Formula & Case & Functional & Remark & Result \\
\hline
Si(100)-2×1 slab with the dangling bond of every dimer atom saturated by one H & reaction Si-H* + GaEt3 → Si-GaEt2* + C2H6 (ligand exchange on a hydrogen-ended surface), slab area 1.18 nm² per cell & transition-state theory on HSE06-D3(BJ)//r2SCAN+rVV10 & not checked against measurements & log10 of the rate constant of crossing the barrier in s⁻¹ (from the adsorbed state, 100 °C) -0.1; log10 of the rate constant of crossing the barrier in s⁻¹ (from the adsorbed state, 200 °C) 2.6; log10 of the rate constant of crossing the barrier in s⁻¹ (from the adsorbed state, 300 °C) 4.4; log10 of the rate constant of crossing the barrier in s⁻¹ (from the adsorbed state, 400 °C) 5.6 \\
α-cristobalite SiO$_2$(101) surface with a single-silanol density of 4.9 nm⁻² & reaction O-H* + NiCp2 → O-Ni(C5H5)* + CpH (first ligand exchange), periodic surface cell, 1.63 nm² & transition-state theory on HSE06-D3(BJ)//r2SCAN+rVV10 & r2SCAN+rVV10 missed its lab check on barriers; the products lie above the transition state & log10 of the rate constant of crossing the barrier in s⁻¹ (from the adsorbed state, 100 °C) 0.6; log10 of the rate constant of crossing the barrier in s⁻¹ (from the adsorbed state, 200 °C) 3.0; log10 of the rate constant of crossing the barrier in s⁻¹ (from the adsorbed state, 300 °C) 4.6; log10 of the rate constant of crossing the barrier in s⁻¹ (from the adsorbed state, 400 °C) 5.7 \\
H-covered Si0.5Ge0.5(001)-2×1, strained to the lattice of Si (−2.0%) & reaction Ge2H6(g) + H* → GeH3* + GeH4(g) (exchange with a surface group; the molecule's Ge atom gives one of its own H atoms to the leaving group, and takes the surface's) at a surface Si atom, 2.36 nm² cell & transition-state theory on rev-vdW-DF2//r2SCAN+rVV10 & not checked against measurements; a lower path may exist; one random arrangement of the alloy & log10 of the rate constant of crossing the barrier in s⁻¹ (from the adsorbed state, 800 °C) 5.8 \\